- Ti$_4$PtZn (space group P4/mmm): DFT (PBEsol) room-temperature resistivity 38.3 micro-ohm cm
- TaMo3 (space group Fm-3m): r2SCAN meta-GGA room-temperature resistivity 5.8 micro-ohm cm
- LaPd$_2$Ga (space group R$\bar{3}$m): r2SCAN meta-GGA room-temperature resistivity 20.3 micro-ohm cm
- NbRuGe (space group P$\bar{6}$m2): DFT (PBEsol) room-temperature resistivity 24.8 micro-ohm cm
- Nb$_2$Ta$_4$Mo$_3$ (space group P$\bar{3}$m1), keeping the Nb$_2$W$_4$Mo$_3$ lattice: r2SCAN meta-GGA room-temperature resistivity 10.2 micro-ohm cm
- Mg$_3$Sc$_3$Rh$_2$ (space group P$\bar{6}$2m): r2SCAN meta-GGA room-temperature resistivity 36.5 micro-ohm cm
- TiZrGe (space group P4/nmm), on the lattice of TiVGe: r2SCAN meta-GGA room-temperature resistivity 25.5 micro-ohm cm
- ScIr$_2$In (space group Fm$\bar{3}$m), keeping the ScNi$_2$In lattice: DFT (PBEsol) room-temperature resistivity 6.6 micro-ohm cm
- La$_2$NiCu$_3$ (space group Pmm2): DFT (PBEsol) room-temperature resistivity 29.8 micro-ohm cm
- Hf$_2$CS (space group R3m): DFT (PBEsol) (remark: doubtful) room-temperature resistivity 32.2 micro-ohm cm
- MgScAuCu (space group F$\bar{4}$3m): r2SCAN meta-GGA room-temperature resistivity 14.8 micro-ohm cm
- WTaRh$_6$ (space group P$\bar{6}$m2): DFT (PBEsol) room-temperature resistivity 13.3 micro-ohm cm